Sr2Zn4AlGe3 (strontium zinc aluminum germanide) (P-4m2, tetragonal) / r²SCAN / bulk resistivity times mean free path along the axis where the product is largest 163 ×10⁻¹⁶ Ω m²